Calculated properties

Calculations on interstitial O in Al2SbAs [P-4m2] (an ordered alloy) with r²SCAN+rVV10 with HSE06 band edges (remark: a lower state may be missing; a charge may not be stable) yield an upper limit of the stable charge-state range of 1 e.

With rev-vdW-DF2//r²SCAN+rVV10, we obtain for the reaction O(surface) + H2S(g) → S(surface) + H2O(g) on initially bare rutile SnO2(110), after replacing 7.0 O per nm² by S (1.29 nm² surface cell) (remark: not checked against measurements; sensitive to the slab's thickness) a cumulative average reaction energy up to this coverage, starting from zero of -0.44 eV and an average reaction energy from 4.7 per nm² to this coverage of -0.21 eV.

With r²SCAN+rVV10, we obtain for the 180° domain wall on (11-20) in wurtzite Al0.583Lu0.417N (the armchair inversion boundary, one random arrangement of 240 sites) (remark: not checked against measurements) a domain-wall energy of 194 mJ/m² and a mean DW migration barrier, planar wall, per step of 172 mJ/m².

Calculations on the etch step (*Si)3SiH + Br(g) → (*Si)3Si• + HBr(g) (Br• taking H) on Si(111):H (1 H per top Si) (1.15 nm² surface cell) with HSE06-D3(BJ)//r²SCAN+rVV10 with a CCSD(T) cluster correction (remark: not checked against measurements; without the halogen atom's spin-orbit coupling) yield a ΔE (separated reactants → separated products) of -0.38 eV.

Calculations on an O atom (bonded to 1 In and 2 Zn; 3.20 Å from the defect) at interstitial H (charge -1; as a hydroxyl; nearest metals Ga at 2.4 Å, Ga at 2.5 Å, In at 2.6 Å, In at 2.7 Å and Zn at 3.2 Å) in amorphous In-Ga-Zn oxide (In:Ga:Zn = 3:1:2) with DFT (r2SCAN) (remark: not checked against measurements; a learned potential made the glass; it may ionize in a larger cell; metals trap two of the electrons, and in HSE06 such forms are almost never as stable as charge +1; without the cell's charged background, about 0.2 eV higher per unit of positive charge; with the core hole its sign may differ) yield an initial-state O 1s binding energy relative to the average for oxygen in the defect-free film of -0.13 eV and an initial-state ΔBE(O 1s) vs. the same atom without the defect of 0.01 eV.

With binary-encounter-Bethe (BEB) theory on G0W0 levels//ωB97X-D3(BJ), we obtain for gaseous Ge(O)H (name: hydridooxogermanium) (remark: not checked against measurements) a total electron impact ionisation cross-section at 70 eV of 5.63 Å², a total electron impact ionisation cross-section at 100 eV of 5.44 Å², a total electron impact ionisation cross-section at 200 eV of 4.29 Å², a total electron impact ionisation cross-section at 500 eV of 2.51 Å² and a total electron impact ionisation cross-section at 1000 eV of 1.52 Å².

With harmonic transition-state theory on rev-vdW-DF2, we obtain for SiH$_{3}$Cl* → SiH$_{3}$* + Cl* on Co/Si-terminated CoSi(100) with 8.5 Cl per nm² already adsorbed (surface cell area 1.17 nm²) (remark: this method missed its lab check on clean surfaces' barriers; the surface itself rearranges; an adsorbed state may be short-lived; the saddle has no imaginary mode on a rigid slab; the layer rearranges into a higher form than its reference, and a lower one may exist) a log10 k$_{fwd}$ (s⁻¹) at 200 °C of -24.4, a log10 k$_{fwd}$ (s⁻¹) at 300 °C of -18.4 and a log10 k$_{fwd}$ (s⁻¹) at 400 °C of -14.2.

Calculations on an O atom (neighbours Ga at 1.88 Å (which has 5 O), Ga at 1.92 Å (5 O), In at 2.06 Å (5 O)) in amorphous InGaO_x (In/Ga = 1/2) (defect-free, melt-quenched sample 8) with HSE06 ΔSCF on r²SCAN geometries (remark: not checked against measurements; a learned potential made the glass) yield an oxygen 1s core-level binding energy minus its mean value in the film without defects of -0.17 eV.

With harmonic transition-state theory on optB88-vdW//rev-vdW-DF2, we obtain for SiHCl$_{3}$* → SiHCl$_{2}$* + Cl* (MnP-type RhSi(011), b < a < c, Si-terminated, precovered with 12.6 Si nm⁻²) (surface cell area 1.58 nm²) (remark: the same calculation in rev-vdW-DF2 missed its lab check on clean surfaces' barriers; the surface itself rearranges; the search may have missed a lower arrangement of the layer; the saddle is mainly another motion than the bond's breaking) a common logarithm of the rate constant of the back reaction in s⁻¹ per site, at 300 °C and unit coverages of 0.9.

Calculations on gaseous HfMe(NMe2)2 (name: bis(dimethylamido)(methyl)hafnium) with binary-encounter-Bethe (BEB) theory on G0W0 levels//ωB97X-D3(BJ) (remark: not checked against measurements) yield a total electron-impact ionization cross section at the peak of 26.9 Å² and an electron energy E$_{max}$ at peak ionization cross section of 69 eV.

Calculations on an O vacancy holding one H in amorphous Sn-Zn oxide (Sn:Zn = 2:1) (mean over sites) with HISS (remark: a learned potential made the glass; not checked against measurements) yield a min. hopping barrier (single hop), H moving among metals, charge state +1 of 2.05 eV.

Calculations on In adatom on free-standing single-layer 1H-MoS$_{2}$ under 2% biaxial tensile strain, with one S vacancy in the top face and one in the bottom face as close as possible with HSE06+rVV10 on r²SCAN+rVV10 geometries (remark: not checked against measurements) yield a penetration barrier through the sheet from the landing site of 2.34 eV.

Calculations on an In atom (neighbours O at 1.99, 2.06, 2.09, 2.22 and 2.52 Å; nearest metal Ga at 2.99 Å; 2.46 Å from the defect) at an O vacancy (charge +2; the missing O was bonded to 4 In; nearest metals In at 2.3 Å, In at 2.4 Å, In at 2.5 Å, In at 2.8 Å and In at 3.0 Å) in amorphous InGaO_x (In/Ga = 2/1) with r²SCAN ΔSCF (remark: not checked against measurements; a learned potential made the glass; without the cell's charged background, about 0.2 eV higher per unit of positive charge) yield an indium 3d core-level binding energy minus its mean value in the film without defects of 0.53 eV.

With TASK on r²SCAN geometries, we obtain for the F-43m AlSb host with magnesium incorporated at 3.12% of the aluminum lattice positions (5.4×10²⁰ cm⁻³) (neutral dopants in a periodic supercell, lattice constants fixed at the undoped r2SCAN+rVV10 values, without SOC) (remark: not checked against measurements) a Fermi energy measured down from the top of the valence band in the dopant-free host with as many holes and a uniform neutralizing background of 0.181 eV.

Calculations on an N atom (in a molecule with no bond to the surface; bonded to H and 2 C; accepting an H bond from O, donating an H bond to O) of intact adsorbed HNEtMe on α-cristobalite SiO2(101) with 4.9 single silanols per nm² (coverage 0.61 per nm²) with r²SCAN+rVV10 (remark: at best metastable, as a reacted form is lower) yield a nitrogen–hydrogen bond length of 1.02 Å, a nitrogen–carbon bond length of 1.47 Å, a length of the hydrogen bond accepted from oxygen, measured between H and the acceptor of 1.43 Å, a length of the hydrogen bond donated to oxygen, measured between H and the acceptor of 2.26 Å and a height above the topmost non-hydrogen atom of the adsorbate-free surface of 1.6 Å.

With DFT (r2SCAN), we obtain for a Zn atom (bonded to 4 O; 2.78 Å from the defect) at interstitial H (charge +1; as a hydroxyl; nearest metals Zn at 2.3 Å, Ga at 2.3 Å, Zn at 2.8 Å, Ga at 2.9 Å and Ga at 3.0 Å) in In-Ga-Zn oxide (amorphous, 1:3:2 metal atomic ratio) (remark: not checked against measurements; a learned potential made the glass; includes a lasting rearrangement of the glass; without the cell's charged background, about 0.2 eV higher per unit of positive charge; with the core hole its sign may differ) an initial-state Zn 1s binding energy relative to the average for zinc in the defect-free film of 0.36 eV and an initial-state ΔBE(Zn 1s) vs. the same atom without the defect of 0.10 eV.

Calculations on an Au$_{Ge}$ center in cristobalite-like germanium(IV) selenide [I-42d, no. 122] with r²SCAN+rVV10 with HSE06 band edges (remark: spin-orbit coupling matters here, and is left out; less sure for a partly filled d or f shell; a charge may not be stable) yield a trap level E$_{t}$ − E$_{v}$ (2+/+) of 0.06 eV, a trap depth E$_{c}$ − E$_{t}$ (2+/+) of 2.32 eV, a trap level E$_{t}$ − E$_{v}$ (2-/3-) of 2.21 eV and a trap depth E$_{c}$ − E$_{t}$ (2-/3-) of 0.16 eV.

With r²SCAN+rVV10, we obtain for the reaction Si-O + HCl → Si-Cl + H-O of one molecule with one Si-O bond in borosilicate glass with four B to 15 Si (modelled as Si30B8O72) (lowest found in a search over such bonds) (remark: barely checked against measurements; the glass is a bond-switching model; probably about 0.2 eV too low, to judge by coupled cluster on molecules) an energy of the transition state with respect to the separated reactants (free molecule and glass) of 0.75 eV.

Calculations on interstitial oxygen in amorphous indium gallium zinc oxide (In:Ga:Zn = 2:1:2) (where the defect of charge 0 is a peroxide species, first O coordinated to Zn at 1.95 Å and In at 2.14 Å, second to In at 2.17 and 2.34 Å, E$_{F}$ at the bottom of the conduction band, with respect to 1/2 O$_{2}$) with hybrid DFT (HSE06) (remark: a learned potential made the glass; not checked against measurements, and a related check on crystals missed; a single hole may be bound too weakly; one site in one model) yield an E$_{f}$ (q = -1) of 0.66 eV.

With DFT (LDA), we obtain for Sc,H-codoped polar orthorhombic Hf$_{0.5}$Zr$_{0.5}$O$_{2}$ (Pca2₁) with Sc on 3.12% of cation sites and H on 1.56% of anion sites (cell and ions relaxed to zero stress, single Zr$_{16}$Hf$_{15}$ScO$_{63}$H SQS cell) (remark: not checked against measurements) an a-axis lattice parameter of 5.192 Å, a unit-cell parameter b of 4.996 Å and a unit-cell edge c of 5.016 Å.

Calculations on the gas-phase dissociative ionization e⁻ + BMe2(OtBu) → BMe2⁺ + OtBu + 2 e⁻ with CCSD(T)//ωB97X-D3(BJ) (remark: not checked against measurements) yield a thermochemical threshold at 0 K of 11.93 eV.

With RPBE//rev-vdW-DF2, we obtain for Al(CH$_{3}$)$_{3}$* → Al(CH$_{3}$)$_{2}$* + CH$_{3}$* over CoAl(110) terminated by Al and Co, Cl precoverage 6.6 nm⁻² (surface cell area 0.91 nm²) (remark: this method puts whole depositions too far uphill) a reaction energy relative to isolated adsorbed species, without coadsorbate interactions of -0.11 eV.

With HSE06 on r²SCAN+rVV10 geometries, we obtain for (Zn, Ti) co-doped layered hexagonal Al$_{0.75}$Sc$_{0.25}$N with 8.33% Zn and 8.33% Ti on the cation sites, layers held flat (cell and ions relaxed to zero stress, single Al$_{28}$Sc$_{12}$Ti$_{4}$Zn$_{4}$N$_{48}$ SQS cell) (remark: not checked against measurements) a VBM position with the wurtzite VBM as zero, anion-aligned of 0.70 eV and a ΔCBM vs. wurtzite, anion alignment of -0.06 eV.

Calculations on an isolated Ru adatom on Pt(111) covered with 0.25 ML of Cl with r²SCAN+rVV10 (remark: not checked against measurements; the adatom is metastable, as it's lower once it enters or rearranges the surface; it may sink or react before it hops; it has partly or wholly broken a bond of the surface; functionals disagree on its spin; the slab's magnetism may be an artefact; the clean slab's structure differs between functionals; the added element's arrangement is assumed) yield a hopping barrier along the easiest diffusion direction of 0.380 eV.

With HSE06 (relaxed in HSE06), we obtain for the Cl dopant at the O site of amorphous In-Zn-O with cation ratio In:Zn = 1:5 (former O site (4 × Zn, originally 1.94, 1.94, 2.03, 2.14 Å), E$_{F}$ at CB edge, vs. 1/2 Cl$_{2}$ and 1/2 O$_{2}$) (remark: a learned potential made the glass; not checked against measurements; one site in one model; includes a lasting rearrangement of the glass) an E$_{f}$ (q = +1) of 0.58 eV.

With ωB97X-D3(BJ), we obtain for the bimolecular gas-phase abstraction step Cl + Al(C$_{2}$H$_{5}$)$_{3}$ → Al(C$_{2}$H$_{4}$)(C$_{2}$H$_{5}$)$_{2}$ + HCl a ΔS$_{rxn}$ at 298 K and 1 bar of 16.6 J/(mol K) and a ZPE contribution to the enthalpy of reaction of -14.0 kJ/mol.

Calculations on interfacial diffusion of O at the Ru(0001)/TiN(111) coincidence interface with N-terminated TiN (16:13 coincidence cell, rotation angle 13.9°, TiN strained by 0.3% and 0.3%) with DFT (r2SCAN) (remark: this method missed its lab check; an idealized interface; some host atoms leave their sites in the lowest form) yield an interstitial O migration energy along [2-1-10] of 1.98 eV and an interstitial O migration energy along [01-10] of 1.98 eV.

Calculations on Cl on O's site next to Mg on Ga's site in β-Ga2O3 [C2/m] (charge +1, spin 1/2, on the O site with 3 Ga at a mean 1.91 Å and the Ga site with 6 O at a mean 2.00 Å, about C1 symmetry) with PBEsol on HSE06 geometries yield a total chlorine spin population of 0.00 electrons, a total gallium spin population of -0.01 electrons, a total magnesium spin population of 0.00 electrons and a total oxygen spin population of 1.01 electrons.

With DFT (PBEsol), we obtain for the band of the up-and-down vibration of H bonded to three Ru (2 modes per cell) at the reacting site after the step H2 → H* + H* (H2 dissociates at a bond to H) on Ru(0001) with no preadsorbed species (cell area 1.0 nm²) (remark: not checked against measurements; the product may have lower forms) an infrared intensity per cell for polarization perpendicular to the surface of 0.2 km/mol.

With hybrid DFT (HSE06), we obtain for the Be$_{Al}$–Zr$_{Al}$ complex in aluminium nitride (charge +1, spin 1/2, about C1 symmetry, nucleus: N with 4 Al at 1.89 to 1.90 Å, 2.88 Å from the atom with the most spin) a ¹⁴N isotropic hyperfine coupling constant of 3.76 MHz, a ¹⁴N dipolar HFCC A$_{dip}$ (A∥ = A$_{iso}$ + 2A_dip) of 2.64 MHz, a ¹⁴N nuclear quadrupole coupling constant of 0.23 MHz, an EFG asymmetry parameter η of 0.46, a net unpaired spin inside the atomic Voronoi polyhedron of 0.045 electrons and an integrated s spin density inside the atomic PAW sphere of 0.002 electrons.

With HSE06 ΔSCF on r²SCAN+rVV10 geometries, we obtain for a Si atom (bonded to 4 H, and to 2 O of the surface) of intact adsorbed SiH4 on hydroxylated monoclinic ZrO2(-111), with 4.5 bridging OH per nm² (coverage 0.75 per nm²) (remark: not checked against measurements; a bond of the surface opens) a XPS chemical shift of Si 2p3/2 vs. Si bonded to 4 H in SiH$_{4}$(g) of -1.80 eV.

With r²SCAN+rVV10, we obtain for a shorted capacitor of wurtzite Al0.67Sc0.33N (0001) between Ru(0001) electrodes (8 cation planes thick, ordered alloy with zigzag chains of the rarer cation, hcp Ru strained to fit the film, abrupt single-domain model, with 1/3 N added for each outermost cation at its top interface, at the top electrode) (remark: this method missed its lab check; includes any change in the interface's bonding) a Δφ$_{Bn}$ on switching P from pointing toward the electrode to pointing away from it of 0.11 eV and a screening length λ$_{eff}$ of 0.004 Å.